Calculated properties

DFT-r2SCAN run on Zr5Ge4 (space group P4_12_12) finished: elastic modulus c11 = 244 GPa, elastic modulus c12 = 77.8 GPa, elastic modulus c13 = 75.1 GPa, elastic modulus c33 = 245 GPa, elastic modulus c44 = 66.9 GPa, elastic modulus c66 = 90.2 GPa
DFT-r2SCAN run on Ca2AgAu4Al3 (space group P-4m2) finished: R(450 nm) = 69 %, R(550 nm) = 76 %, R(633 nm) = 77 %, R(650 nm) = 77 %
DFT-r2SCAN run on LiBaB9O15 (space group R3c) finished: convex hull distance ΔE_hull = 0.0 meV per atom, cohesion energy = 6.63 eV atom⁻¹, D_calc = 2.68 g/cm^3
r2SCAN+rVV10 run on C18H15Cl2N3O2 (space group P-1) finished: atomic volume = 10.4 A^3/atom
DFT-HSE06 run on CeAuGe (space group P6_3mc) finished: calculated band-gap energy = 0.00 eV
DFT-r2SCAN run on NiAlAs (space group F-43m) finished: calculated band-gap energy = 0.00 eV
DFT-r2SCAN run on Zn3GaB6PO12 (space group R3m) finished: EFG Vzz (P) = 5.00 ×10²¹ V/m², quadrupole asymmetry parameter for phosphorus = 0.00
r2SCAN+rVV10 run on CaAuBi2 (space group P4/nmm) finished: Ca 3d PDOS at EF (states/eV/Ca atom) = 0.27, Au 5d PDOS at EF (states/eV/Au atom) = 0.11, Bi 6s PDOS at EF (states/eV/Bi atom) = 0.023, Bi 6p PDOS at EF (states/eV/Bi atom) = 0.59
DFT-HSE06 run on AgInF4 (space group C2/c) finished: calculated min. direct gap = 3.03 eV, calculated E_gap with SO coupling = 2.88 eV
DFT-r2SCAN run on CsAsBrF3 (space group P-1) finished: hole mass 2° off [1−10] = 3.7 m_e, hole mass 33° off [110] = 12 m_e, hole mass 11° off the ab-plane normal = 41 m_e
DFT-r2SCAN run on La3YIn2 (space group Pmc2_1) finished: average atomic basin volume of lanthanum from Bader analysis = 28.8 Å3, average atomic basin volume of yttrium from Bader analysis = 23.6 Å3, average atomic basin volume of indium from Bader analysis = 40.5 Å3
DFT-r2SCAN run on CaVTeO6 (space group P-31c) finished: V spin moment magnitude (with SOC) = 0.77 Bohr magnetons
DFT-r2SCAN run on VW4Cr3 (space group P4/mmm) finished: shear modulus μ = 126 GPa, elastic modulus = 330 GPa, negative ratio of transverse to axial strain = 0.31, D_calc = 14.1 g/cm^3, bulk modulus B = 289 GPa, universal anisotropy index (5G_V/GR + KV/KR − 6) = 0.21
r2SCAN+rVV10 run on C7H10O5 (space group P2_1) finished: average atomic basin volume of carbon from Bader analysis = 6.6 Å3, average atomic basin volume of hydrogen from Bader analysis = 5.1 Å3, average atomic basin volume of oxygen from Bader analysis = 15.0 Å3
r2SCAN+rVV10 run on ZnPo (zinc polonide) (space group P6_3mc) finished: calculated min. direct gap = 0.19 eV, calculated E_gap with SO coupling = 0.00 eV
DFT-r2SCAN run on Hf3TiN2 (space group Amm2) (remark: elastically unstable) finished: D_calc = 11.6 g/cm^3